Q: What does LAK on r2SCAN geometries give for a Ga atom (with a share of the trapped electrons; neighbours O at 1.84, 1.92 and 1.99 Å; nearest metal In at 2.58 Å; 4.33 Å from the defect) at interstitial H (charge -1; as a hydroxyl; nearest metals Ga at 2.4 Å, In at 2.7 Å, Ga at 2.8 Å, Ga at 3.1 Å and Ga at 3.2 Å) in indium gallium oxide (amorphous, 1 In per 2 Ga) (remark: such values missed their lab check; a learned potential made the glass; metals trap two of the electrons, and in HSE06 such forms are almost never as stable as charge +1; includes a lasting rearrangement of the glass; the sign means little, as η is near 1)?
A: The nuclear quadrupole coupling constant C_Q of ⁷¹Ga is 28.3 MHz and the EFG asymmetry parameter η is 0.91.

Task: estimate the r2SCAN with semicore states result for a Ga atom (bonded to 4 O at 1.82 to 1.84 Å) in non-crystalline In–Ga–Zn oxide with [In]:[Ga]:[Zn] = 2:3:1 (non-defective cell, melt-quench realization 6) (remark: such values missed their lab check; a learned potential made the glass).
Answer: nuclear quadrupole coupling constant C_Q of ⁷¹Ga 20.4 MHz

Q: What does LAK on r2SCAN geometries give for a Ga atom (bonded to 4 O at 1.80 to 1.88 Å) (the lower in coupling of 2 such) in amorphous Ga-Zn oxide (Ga:Zn = 5:1) (defect-free, quenched sample 4) (remark: such values missed their lab check; a learned potential made the glass)?
A: The nuclear quadrupole coupling constant C_Q of ⁷¹Ga is 13.5 MHz.

Task: estimate the DFT-r2SCAN result for a Ga atom (bonded to 4 O; 3.53 Å from the defect) at an O vacancy (charge 0; the missing O was bonded to 2 Ga and 1 Zn; nearest metals Ga at 1.5 Å, Ga at 1.6 Å, Zn at 1.9 Å, Ga at 3.5 Å and Zn at 3.5 Å) in non-crystalline In–Ga–Zn oxide with [In]:[Ga]:[Zn] = 1:3:2 (remark: such values missed their lab check; a learned potential made the glass).
Answer: nuclear quadrupole coupling constant C_Q of ⁷¹Ga 17.3 MHz and EFG asymmetry parameter η 0.30

Task: estimate the LAK on r2SCAN geometries result for a Ga atom (bonded to 4 O; 2.71 Å from the defect) at interstitial H (charge -1; as a hydroxyl; nearest metals In at 2.5 Å, In at 2.6 Å, In at 2.6 Å, Ga at 2.7 Å and Zn at 3.0 Å) in amorphous In-Ga-Zn oxide (In:Ga:Zn = 5:1:3) (remark: such values missed their lab check; a learned potential made the glass; it may ionize in a larger cell; metals trap two of the electrons, and in HSE06 such forms are almost never as stable as charge +1).
Answer: nuclear quadrupole coupling constant C_Q of ⁷¹Ga 12.1 MHz

Task: estimate the DFT-r2SCAN result for a Ga atom (with a share of the trapped electrons; neighbours O at 1.88, 1.91 and 1.92 Å; nearest metal Zn at 2.56 Å; 1.56 Å from the defect) at an O vacancy (charge 0; the missing O was bonded to 1 Ga and 3 Zn; nearest metals Zn at 1.4 Å, Ga at 1.6 Å, Zn at 2.4 Å, Zn at 2.6 Å and Zn at 3.3 Å) in non-crystalline In–Ga–Zn oxide with [In]:[Ga]:[Zn] = 1:3:6 (remark: such values missed their lab check; a learned potential made the glass; includes a lasting rearrangement of the glass).
Answer: nuclear quadrupole coupling constant C_Q of ⁷¹Ga -18.8 MHz and EFG asymmetry parameter η 0.29

Q: What does HSE06 on r2SCAN geometries give for a Ga atom (bonded to 4 O; 3.21 Å from the defect) at an O vacancy with one H 2.6 Å away (charge -1; as H on metal; the missing O was bonded to 4 Ga; the metals nearest to the vacant site are Ga at 1.5 Å, Ga at 1.8 Å, Ga at 2.3 Å, Ga at 2.3 Å and Ga at 3.3 Å) in non-crystalline Ga₂O₃ (remark: such values missed their lab check; a learned potential made the glass; metals trap two of the electrons)?
A: The nuclear quadrupole coupling constant C_Q of ⁷¹Ga is -8.6 MHz.

Q: What does r2SCAN with semicore states give for a Ga atom (bonded to 4 O at 1.81 to 1.89 Å) (the 3rd highest in coupling of 4 such) in amorphous In-Ga-Zn oxide (In:Ga:Zn = 1:4:1) (defect-free, quenched sample 3) (remark: such values missed their lab check; a learned potential made the glass)?
A: The nuclear quadrupole coupling constant C_Q of ⁷¹Ga is 14.9 MHz.

Q: What does r2SCAN with semicore states give for a Ga atom (bonded to 4 O at 1.84 to 1.88 Å) (the higher in coupling of 2 such) in amorphous In-Ga-Zn oxide (In:Ga:Zn = 1:1:4) (defect-free, quenched sample 6) (remark: such values missed their lab check; a learned potential made the glass)?
A: The nuclear quadrupole coupling constant C_Q of ⁷¹Ga is 16.6 MHz.

Task: estimate the DFT-r2SCAN result for a Ga atom (bonded to 5 O; 2.61 Å from the defect) at an O vacancy holding two H (charge +2; as one H on metal and a hydroxyl; the missing O was bonded to 2 In, 1 Ga and 1 Zn; nearest metals Zn at 1.8 Å, Ga at 1.9 Å, In at 2.8 Å, In at 2.8 Å and In at 3.2 Å) in non-crystalline In–Ga–Zn oxide with [In]:[Ga]:[Zn] = 3:2:1 (remark: such values missed their lab check; a learned potential made the glass).
Answer: nuclear quadrupole coupling constant C_Q of ⁷¹Ga 26.2 MHz and EFG asymmetry parameter η 0.20

Q: What does LAK on r2SCAN geometries give for a Ga atom (bonded to 4 O at 1.78 to 1.87 Å) in indium gallium oxide (amorphous, 2 In per 1 Ga) (non-defective cell, melt-quench realization 8) (remark: such values missed their lab check; a learned potential made the glass; the sign means little, as η is near 1)?
A: The nuclear quadrupole coupling constant C_Q of ⁷¹Ga is 15.1 MHz.

Task: estimate the DFT-r2SCAN result for a Ga atom (bonded to 4 O; 3.57 Å from the defect) at an O vacancy (charge 0; the missing O was bonded to 2 Ga and 1 Zn; nearest metals Ga at 1.5 Å, Ga at 1.7 Å, Zn at 2.0 Å, Zn at 3.5 Å and Ga at 3.6 Å) in non-crystalline In–Ga–Zn oxide with [In]:[Ga]:[Zn] = 1:1:2 (remark: such values missed their lab check; a learned potential made the glass).
Answer: nuclear quadrupole coupling constant C_Q of ⁷¹Ga 13.2 MHz and EFG asymmetry parameter η 0.49